First-principles data

Calculations on Ga2Al3P3As2 (R3m) with PET-MAD-S 1.6 (machine-learned potential) yield an E$_{f}$ of -0.6 eV atom⁻¹. Calculations on a neutral Mo vacancy in TaMoN2 (P-3m1) (36-atom cell, from the pure elements) with DFT (PBE) yield a defect formation enthalpy ΔH$_{f}$ of 0.9 eV. Calculations on an isolated sheet of monoclinic In$_{3}$GaSe$_{3}$S (Cm) (layer count 1) with DFT-LDA yield an electron affinity (EA) of 4.8 eV. With MACE-MPA-0 (machine-learned potential), we obtain for Ni on the Cu site (NiCu) in chalcopyrite copper gallium diselenide (1 out of 8) an energy of substitution of 0.5 eV. Calculations on S substituting for N (next to 1 Cr and 3 Fe) in CrFeN2 (P3m1) (25% S) with DFT (PBE) yield a density of states N(E) averaged over approximately E$_{F}$ ± 0.4 eV of 0.697 states/eV per atom, a spin polarisation near the Fermi level of -13.77 %, a M$_{tot}$ per cell of 3.962 Bohr magnetons and a highest spin moment of any atom of 1.636 Bohr magnetons. Calculations on a (0001) slab of hexagonal lutetia (thickness t = 17.3 Å) with PBE+D3 yield an E$_{vac}$ − E$_{VBM}$ of 6.6 eV. Calculations on trigonal FeCoNi (P3m1) with DFT (PBE) yield a lattice constant a of 4.001 Å, a c-axis lattice parameter of 2.438 Å, a D$_{calc}$ of 8.526 g/cc, an average nearest-neighbour interatomic distance of 2.409 Å and a minimum distance between any two atoms of 2.395 Å. Calculations on a (11$\bar{2}$0) slab of hexagonal molybdenum phosphide (thickness t = 8.1 Å) with DFT (PBE) yield a density of states N(E) averaged over approximately E$_{F}$ ± 0.2 eV of 0.948 states/eV per atom.